First-principles data

ferroelectric orthorhombic hafnium oxide, Ti_Hf–F_O pair, charge +2, spin 1/2, on the O site with 3 Hf at a mean 2.10 Å, about C1 symmetry, nucleus: Hf with 7 O at 2.11 to 2.22 Å, 2.16 Å from the atom with the most spin by hybrid DFT (HSE06) (remark: hardly checked against measurements for such a metal; the electron may be partly the host's own; the isotropic part lacks core polarization) -> isotropic component of the ¹⁷⁷Hf hyperfine tensor -15.2 MHz, ¹⁷⁷Hf anisotropic hyperfine parameter b (A∥ = a + 2b) -0.56 MHz